Calculated properties

crystal  system  functional  remark  result
CH2CHCHCH2 on Ir(100)  slab cell with a surface area of 1.19 nm²  RPBE//rev-vdW-DF2  -  mean adsorption energy per adsorbate (negative if bound) (0.8 per nm²) -1.73 eV; mean adsorption energy per adsorbate (negative if bound) (1.7 per nm²) -1.69 eV; mean adsorption energy per adsorbate (negative if bound) (2.5 per nm²) -1.46 eV; mean adsorption energy per adsorbate (negative if bound) (3.4 per nm²) -1.31 eV
initially bare Si-Co-Si-trilayer-terminated CoSi2(111) after adsorption of 3.6 N per nm²  reaction 1/2 N2(g) → N(surface), 1.10 nm² slab cell  r2SCAN+rVV10  not checked against measurements; a rebuilt layer, which a real surface needn't reach; this coverage is unstable against its neighbours, or a lower structure was missed  mean reaction energy (from zero up to this coverage) -0.50 eV; mean reaction energy (from 0.9 per nm² up to this coverage) -0.67 eV